First-principles data

When In3Al2N4Sb (space group R3m) is calculated with DFT-LDA, the mean density of states in a window of roughly ±0.2 eV centred on EF is 0.126 states/eV per atom.
We ran HSE06 hybrid DFT on Ta2WN3 (space group Cm) and found that its mean density of states in a window of roughly ±0.2 eV centred on EF is 0.287 states/eV per atom.